{"formula": "Mg14NiSn", "sg": "P-6m2", "case": "V(Mg)^× (next to 10 Mg and 2 Ni), 32 atoms per supercell", "xc": "HSE", "DOS near EF (about ±0.4 eV) [states/eV per atom]": 0.310}
{"formula": "Au4GeSb3", "sg": "Pm-3m", "case": "Ge(Au)^× (next to 6 Sb), 32 atoms per supercell", "xc": "r²SCAN", "remark": "doubtful", "DOS near EF (about ±0.4 eV) [states/eV per atom]": 0.458}
{"formula": "Ta4AlSi", "sg": "I422", "case": "Ti(Ta), 1-in-16 replacement", "xc": "GGA-PBEsol", "DOS near EF (about ±0.4 eV) [states/eV per atom]": 0.613}
{"formula": "ordered LaPtSb0.5P0.5", "sg": "P3m1", "case": "V(Sb)^×, 24 atoms per supercell", "xc": "r2SCAN+SOC", "DOS near EF (about ±0.4 eV) [states/eV per atom]": 0.448}
{"formula": "IrPt3Sb8", "sg": "R-3", "xc": "N12", "remark": "doubtful", "DOS near EF (about ±0.4 eV) [states/eV per atom]": 0.394}
{"formula": "Cu4PdO8", "sg": "F-43m", "xc": "WC", "DOS near EF (about ±0.4 eV) [states/eV per atom]": 1.072, "maximum atom-resolved spin moment [μ_B]": 0.000}
{"formula": "In5Se6", "sg": "C2/m", "case": "Ga substituting for In (site 2 of 3), 1 in 15", "xc": "TM", "DOS near EF (about ±0.4 eV) [states/eV per atom]": 0.249}
{"formula": "ZrTaMo2S8", "sg": "P-6m2", "case": "As(S) (site 1 of 4), 1-in-32 replacement", "xc": "GFN1-xTB (tight binding)", "remark": "doubtful: it relaxed to a cell whose proportions differ from the given one's by over 8%", "DOS near EF (about ±0.4 eV) [states/eV per atom]": 0.384}
{"formula": "Y3Ag3Ga8", "sg": "C2/m", "case": "Ca substituting for Y (17-fold site), 1 in 6", "xc": "AM05", "DOS near EF (about ±0.4 eV) [states/eV per atom]": 0.249}
{"formula": "Pd2P", "sg": "Cmc2_1", "case": "Te(P) (9-fold site), 25% Te-doped", "xc": "DFT-LDA", "DOS near EF (about ±0.4 eV) [states/eV per atom]": 0.359}
{"formula": "Mg2Pd5Au5", "sg": "C2/m", "case": "neutral Pd-on-Mg antisite, 36-atom cell", "xc": "HSE", "DOS near EF (about ±0.4 eV) [states/eV per atom]": 0.263}
{"formula": "Ir2AuZn3", "sg": "P4/mmm", "case": "In(Zn) (next to 4 Au, 4 Ir and 6 Zn), 1-in-12 replacement", "xc": "optB86b-vdW", "DOS near EF (about ±0.4 eV) [states/eV per atom]": 0.313}
{"formula": "rock-salt HfN", "sg": "Fm-3m", "case": "Mg substituting for Hf, 1 in 27", "xc": "r²SCAN", "DOS near EF (about ±0.4 eV) [states/eV per atom]": 0.257}
{"formula": "SrCa2Zn2Si2", "sg": "R-3m", "case": "neutral Zn vacancy, 28-atom cell", "xc": "GGA-PBEsol", "DOS near EF (about ±0.4 eV) [states/eV per atom]": 0.530}
{"formula": "Mg8YZn4", "sg": "C2/m", "case": "V(Y)^×, 52 atoms per supercell", "xc": "HSE", "DOS near EF (about ±0.4 eV) [states/eV per atom]": 0.305}
{"formula": "Zr4N3", "sg": "R3m", "case": "V(N)^× (site 3 of 3), 28 atoms per supercell", "xc": "GGA-PBEsol", "DOS near EF (about ±0.4 eV) [states/eV per atom]": 0.494}
{"formula": "PtNiCu2", "sg": "I-4m2", "case": "Co(Cu) (site 1 of 2), 25% Co-doped", "xc": "HSE", "remark": "doubtful: the average over energy may be far from the value at the Fermi level itself, and can even change the other way", "DOS near EF (about ±0.4 eV) [states/eV per atom]": 0.332}
{"formula": "anti-CdI2-type dititanium oxide", "xc": "PBEsol+SOC", "DOS near EF (about ±0.4 eV) [states/eV per atom]": 0.431}
{"formula": "In4Se3S2", "sg": "C2/m", "case": "Sb(Se) (5-fold site), 16.7% Sb-doped", "xc": "BEEF-vdW", "DOS near EF (about ±0.4 eV) [states/eV per atom]": 0.236}
{"formula": "MgTi3C", "sg": "Pm-3m", "case": "Cu substituting for Mg, 1 in 7", "xc": "r²SCAN", "DOS near EF (about ±0.4 eV) [states/eV per atom]": 0.584}
{"formula": "In2Al2NAs3", "sg": "Amm2", "case": "V(As)^× (site 2 of 2), 32 atoms per supercell", "xc": "MS1", "DOS near EF (about ±0.4 eV) [states/eV per atom]": 0.088}
{"formula": "HfNb2Pd15Si3", "sg": "Cmmm", "xc": "r²SCAN", "DOS near EF (about ±0.4 eV) [states/eV per atom]": 0.592, "mixing energy relative to NbPd5Si and HfPd5Si in the P4/mmm structure [meV/atom]": 1.511}
{"formula": "Zr3MoC2N2", "sg": "P1", "case": "Zr(Mo)^×, 32 atoms per supercell", "xc": "HSE", "DOS near EF (about ±0.4 eV) [states/eV per atom]": 0.209}
{"formula": "RhCo2Ni3Al6", "sg": "Amm2", "case": "Fe(Co) (site 2 of 2), 1-in-4 replacement", "xc": "r2SCAN+rVV10", "DOS near EF (about ±0.4 eV) [states/eV per atom]": 0.439}